Calculations on a (10-10) film of FeSe (about 10 Å thick, with Te for the outermost Se) with PBEsol yield a workfunction of 4.6 eV.
Calculations on Mn substituting for Ti in TiNbH4 (space group R-3m) (1 in 4) with PW91 yield a mean density of states in a window of roughly ±0.4 eV centred on EF of 0.349 states/eV per atom, a spin polarization ratio near the Fermi energy of -17.13 %, a total spin moment per cell of 1.091 μB and a maximum local spin moment of 1.453 μB.
With PBEsol, we obtain for As substituting for P in Pd5InP (space group P4/mmm) (16.7% As) a mean density of states in a window of roughly ±0.4 eV centred on EF of 0.204 states/eV per atom.
With HSE06, we obtain for hexagonal-diamond germanium (0001) (space group P63/mmc, hexagonal) (6.7 Å film, hydrogen-capped) a VBM depth below vacuum of 4.9 eV.
Calculations on a P-on-Se substitution (PSe) in ordered MgS0.5Se0.5 (space group P3m1, trigonal) (1 in 9) with PBE yield an a of 4.130 angstrom, a cell parameter along the c axis of 6.730 angstrom, an average bond length at the dopant site (4 nearest neighbors) of 2.531 angstrom and an atomic volume change ΔΩ/Ω0 of -0.210 %.
Calculations on LaYTaNbO8 (space group C2, monoclinic) with PBEsol yield a formation energy per atom of -3.3 eV atom⁻¹.
With PBEsol, we obtain for K3CoF6 (space group Fm-3m) an average volume per atom of 17 Å³/atom.
Calculations on ordered WS1.2Se0.8 (space group Cm, monoclinic) with PBE+D3(BJ) (remark: doubtful) yield an electron effective mass m* of 0.53 m₀.